hexagonal Hf$_{2}$Nb$_{4}$SnC$_{2}$P$_{3}$ (space group P$\bar{6}$m2, No. 187), partner: Cu(111) by DFT (r2SCAN) -> r2SCAN work of adhesion to Cu(111) 3.55 J/m2, W$_{ad}$/W$_{coh}$ with Cu(111) (r2SCAN) 1.13
hexagonal Ta$_{3}$CN$_{2}$ (space group P$\bar{6}$2m, No. 189), partner: Cu(111) by DFT (r2SCAN) -> r2SCAN work of adhesion to Cu(111) 2.34 J/m2, W$_{ad}$/W$_{coh}$ with Cu(111) (r2SCAN) 0.75, interfacial energy with Cu(111) (r2SCAN) 2.10 J/m2
hexagonal Ta$_{2}$Nb$_{10}$SnC$_{4}$P$_{7}$ (space group P$\bar{6}$m2, No. 187) by DFT (r2SCAN) -> r2SCAN work of adhesion to Cu(111) 3.57 J/m2, W$_{ad}$/W$_{coh}$ with Cu(111) (r2SCAN) 1.14
Ta8CoSi3 (space group P4/mcc), partner: Cu(111) by DFT (r2SCAN) -> r2SCAN work of adhesion to Cu(111) 4.04 J/m2, W$_{ad}$/W$_{coh}$ with Cu(111) (r2SCAN) 1.29
tetragonal Ta$_{6}$AlC$_{6}$O$_{2}$ (space group P$\bar{4}$m2, No. 115), partner: Cu(111) by DFT (r2SCAN) -> r2SCAN work of adhesion to Cu(111) 1.89 J/m2